Calculated properties

formula & space group & case & functional & result \\
\hline
SrHF & F-43m & -1.5% biaxial strain in the (001) plane & LAK & mean atomic volume 16.2 Å^3/atom \\
TiVCN & R3m & - & LDA & formation energy -1.45 eV/atom \\